First-principles data

At the optB88-vdW level, Sn3GeS2Se6 [P3m1, no. 156] shows a lowest optical phonon at the zone centre (negative if imaginary) of 14.36 cm⁻¹.